DFT results

According to optB88-vdW//r2SCAN+rVV10, the reaction MoCl5 → MoCl4* + Cl* at a full inhibitor layer of acetic acid (bound by AcOH → C2H3O2* + H*; 3.2 per nm²), less one molecule per cell, on pristine C54-TiSi2(001) (1.57 nm² supercell) (remark: not checked against measurements; the slab has a lower form) has a transition-state energy (relative to the separated reactants) of -4.13 eV, a shift of the transition-state energy by the inhibitor (inhibited less uninhibited surface, each at its best site) of 2.67 eV and a reaction energy (from the separated reactants to the adsorbed products) of -4.73 eV. At the rev-vdW-DF2//r2SCAN+rVV10 level, the reaction O-H* + CCTBA → O-Co2(CO)6(C6H10·H)* (CCTBA = dicobalt hexacarbonyl tert-butylacetylene) on non-crystalline SiO2 with 4.1 surface OH groups per square nanometer (1.45 nm² supercell) (remark: r2SCAN+rVV10 missed its lab check on barriers; one patch of a glass that a learned potential made; the reference surface relaxed to a lower form; the slab has a lower form) shows a transition-state energy (relative to the separated reactants) of 0.47 eV. At the optB88-vdW//r2SCAN+rVV10 level, the reaction Hf(NEtMe)4 → HfC12H32N4(H)* (in which the surface's O-H bond parts, with what it took from the surface in brackets; Hf(NEtMe)4 = tetrakis(ethylmethylamido)hafnium) at a full inhibitor layer of butylphosphonic acid (bound by BuPO3H2 + OH* → PC4H10O3* + H2O; 3.3 per nm²), less one molecule per cell, on non-crystalline HfO2 with 6.7 surface OH groups per square nanometer (1.19 nm² supercell) (remark: not checked against measurements; from a constrained structure, not a true saddle; one patch of a glass that a learned potential made) shows a transition-state energy (relative to the separated reactants) of -1.73 eV and a shift of the transition-state energy by the inhibitor (inhibited less uninhibited surface, each at its best site) of 0.00 eV. At the rev-vdW-DF2//r2SCAN+rVV10 level, the reaction HfCp(NMe2)3 → C11H22HfN3* + H* (by C-H scission; HfCp(NMe2)3 = (cyclopentadienyl)tris(dimethylamido)hafnium) at a full inhibitor layer of HCOOH (bound by HCOOH → CHO2* + ½ H2; 7.4 per nm²) on clean W(110) surface (1.48 nm² supercell) (remark: not checked against measurements; the inhibitors move aside, over an unknown barrier) shows a transition-state energy (relative to the separated reactants) of 0.58 eV, an activation barrier (from the adsorbed state) of 1.27 eV, a shift of the transition-state energy by the inhibitor (inhibited less uninhibited surface, each at its best site) of 3.25 eV and a reaction energy (from the separated reactants to the adsorbed products) of 0.04 eV. According to ωB97M-V//r2SCAN+rVV10, the reaction O-H* + Ru(tmm)(CO)3 → O-Ru(CO)3(tmm·H)* (Ru(tmm)(CO)3 = tricarbonyl(trimethylenemethane)ruthenium) at a full inhibitor layer of bis(dimethylamino)dimethylsilane (bound by SiMe2(NMe2)2 + H* → SiC4H12N* + C2H7N; 2.3 per nm²) on hydroxylated monoclinic ZrO2(-111), with 4.5 bridging OH per nm² (1.33 nm² cell) (remark: not checked against measurements; from a constrained structure, not a true saddle; other bonds change too; the reference layer relaxed to a lower form) has a transition-state energy (relative to the separated reactants) of 4.20 eV, an activation barrier (from the adsorbed state) of 4.63 eV and a shift of the transition-state energy by the inhibitor (inhibited less uninhibited surface, each at its best site) of 3.76 eV. At the optB88-vdW//r2SCAN+rVV10 level, the reaction Ru(tmm)(CO)3 → Ru(tmm)(CO)2* + CO (Ru(tmm)(CO)3 = tricarbonyl(trimethylenemethane)ruthenium) at a full inhibitor layer of butanal (bound by butanal → C4H8O*; 0.9 per nm²) on a-Si3N4 slab terminated by NH2 (4.3 nm⁻²) and NH (4.3 nm⁻²) (1.16 nm² supercell) (remark: not checked against measurements; an unconfirmed saddle; its edge-sharing tetrahedra may be unusually reactive; one patch of a glass that a learned potential made; the slab has a lower form) shows a transition-state energy (relative to the separated reactants) of 0.69 eV, an activation barrier (from the adsorbed state) of 1.60 eV and a shift of the transition-state energy by the inhibitor (inhibited less uninhibited surface, each at its best site) of -0.01 eV. At the optB88-vdW//r2SCAN+rVV10 level, the reaction O-[C4H12NSi]* + Mo(NMe2)4 → O-Mo(NMe2)3* + [C4H12NSi]NMe2 (Mo(NMe2)4 = tetrakis(dimethylamido)molybdenum) at a full inhibitor layer of bis(dimethylamino)dimethylsilane (bound by SiMe2(NMe2)2 + H* → SiC4H12N* + C2H7N; 1.8 per nm²) on non-crystalline Al2O3 with 7.2 surface OH groups per square nanometer (1.11 nm² supercell) (remark: not checked against measurements; an unconfirmed saddle; its electronic state is in doubt; one patch of a glass that a learned potential made; the slab has a lower form) shows a transition-state energy (relative to the separated reactants) of 1.68 eV and an activation barrier (from the adsorbed state) of 2.52 eV. At the r2SCAN+rVV10 level, the reaction MoCl5 → MoCl4* + Cl* at a full inhibitor layer of butylamine (bound by BuNH2 → C4H10N* + ½ H2; 5.9 per nm²), less one molecule per cell, on clean Mo(110) surface (1.54 nm² supercell) (remark: not checked against measurements; the top may be a constrained point on the way into the layer) shows a transition-state energy (relative to the separated reactants) of -1.49 eV. At the rev-vdW-DF2//r2SCAN+rVV10 level, the reaction [C5H7O2]* + HfCp2Cl2 → Cl* + [C5H7O2]Hf(C5H5)2Cl* (HfCp2Cl2 = dichlorobis(cyclopentadienyl)hafnium) at a full inhibitor layer of acetylacetone (enol) (bound by Hacac → C5H7O2* + ½ H2; 2.7 per nm²) on clean Cu(111) surface (1.48 nm² supercell) (remark: not checked against measurements; a higher saddle may lie on the way; an unconfirmed saddle) shows a transition-state energy (relative to the separated reactants) of 0.21 eV and an activation barrier (from the adsorbed state) of 0.88 eV. At the optB88-vdW//r2SCAN+rVV10 level, the reaction RuCp2 → C10H9Ru* + H* (by C-H scission; RuCp2 = bis(cyclopentadienyl)ruthenium) at a full inhibitor layer of pyridine (bound by pyridine → pyridine*; 2.5 per nm²) on clean Ru(0001) surface (1.57 nm² supercell) (remark: not checked against measurements; the inhibitors move aside, over an unknown barrier) shows a transition-state energy (relative to the separated reactants) of 0.53 eV, an activation barrier (from the adsorbed state) of 1.39 eV, a shift of the transition-state energy by the inhibitor (inhibited less uninhibited surface, each at its best site) of 2.09 eV and a reaction energy (from the separated reactants to the adsorbed products) of -0.27 eV. At the rev-vdW-DF2//r2SCAN+rVV10 level, the reaction O-H* + Ru(tmm)(CO)3 → O-Ru(CO)3(tmm·H)* (Ru(tmm)(CO)3 = tricarbonyl(trimethylenemethane)ruthenium) at a full inhibitor layer of acetic acid (bound by AcOH + OH* → C2H3O2* + H2O; 3.4 per nm²), less one molecule per cell, on a-WO3 surface (4.1 OH nm⁻²) representing the native oxide of tungsten (1.46 nm² supercell) (remark: not checked against measurements; from a constrained structure, not a true saddle; one patch of a glass that a learned potential made) shows a transition-state energy (relative to the separated reactants) of 0.38 eV, an activation barrier (from the adsorbed state) of 1.03 eV and a shift of the transition-state energy by the inhibitor (inhibited less uninhibited surface, each at its best site) of 0.03 eV. According to optB88-vdW//r2SCAN+rVV10, the reaction Mo(PhEt)2 → Mo(PhEt)* + PhEt* (Mo(PhEt)2 = bis(ethylbenzene)molybdenum) at a full inhibitor layer of acetylacetone (enol) (bound by Hacac → C5H7O2* + ½ H2; 3.4 per nm²) on bare TiN(100) surface (1.78 nm² supercell) (remark: not checked against measurements; a surface atom is drawn up, over an unknown barrier; from a constrained structure, not a true saddle) has a transition-state energy (relative to the separated reactants) of 7.08 eV, an activation barrier (from the adsorbed state) of 7.96 eV and a shift of the transition-state energy by the inhibitor (inhibited less uninhibited surface, each at its best site) of 7.24 eV. At the optB88-vdW//r2SCAN+rVV10 level, the reaction O-H* + HfCl4 → O-HfCl3* + HCl at a full inhibitor layer of (dimethylamino)trimethylsilane (bound by SiMe3(NMe2) + H* → SiC3H9* + C2H7N; 2.5 per nm²) on amorphous Si2N2O with 1.7 NH2, 3.4 OH and 3.4 NH per nm² (1.18 nm² cell) (remark: not checked against measurements; from a constrained structure, not a true saddle; its edge-sharing tetrahedra may be unusually reactive; one patch of a glass that a learned potential made; the slab has a lower form) shows a transition-state energy (relative to the separated reactants) of 1.65 eV, an activation barrier (from the adsorbed state) of 2.21 eV and a shift of the transition-state energy by the inhibitor (inhibited less uninhibited surface, each at its best site) of 2.62 eV. At the HSE06-D3(BJ)//r2SCAN+rVV10 level, the etch step I(g) → I (on the site's own Ge), with the surface's Ge-I parted (the first reaction of I• near the Ge-Si back bond of (*Si)GeI3) on Si(111), with one H on each top Si atom (1.15 nm² cell) (remark: this method missed its lab check on barriers; a barrierless path may exist; another bond may react more easily; its electronic state is in doubt; semilocal DFT tends to lower or remove radicals' barriers; without the halogen atom's spin-orbit coupling) shows a transition-state energy (relative to the separated reactants) of 0.39 eV. According to PBE0-D3(BJ) on r2SCAN+rVV10 geometries, the reaction B-O + NH3 → B-NH2 + H-O of one molecule with one B-O bond in B- and P-doped silica glass with B:P:Si = 3:2:14 (simulated as Si28B6P4O75) (for cleavage of one typical 1.37 Å bond between the B under attack (bound to 3 O) and the departing O (bound to 1 B and 1 Si, bond angle 138°)) (remark: barely checked against measurements; the glass is a bond-switching model; probably about 0.2 eV too low, to judge by coupled cluster on molecules) has a transition-state energy (relative to the free gas and the empty glass) of 0.97 eV and an activation barrier (from the molecule's lowest state beside the bond) of 1.70 eV.